Computed values

crystal  space group  case  theory  result
LaIrSi₃  I4mm, tetragonal  -  DFT (PBEsol)  average DOS within approximately ±0.2 eV of the Fermi level 0.323 states/eV per atom; unscreened plasma energy averaged over polarisation directions 3.954 eV; Drude plasma frequency for light polarized in the basal plane 4.002 eV; intraband plasma frequency ω_p (E ∥ c) 3.858 eV; product of resistivity and electron mean free path, averaged over directions 18.94 10⁻¹⁶ Ω m²; ab-plane ρ × λ 18.86 10⁻¹⁶ Ω m²
Cu₆ZnGe  P-6m2, hexagonal  ε = +2% along [0001], all other strain components zero  DFT (PBEsol)  average DOS within approximately ±0.2 eV of the Fermi level 0.304 states/eV per atom; E(ε) − E(0) 3.399 meV per atom; uniaxial stress (+ tensile, − compressive) 4.886 GPa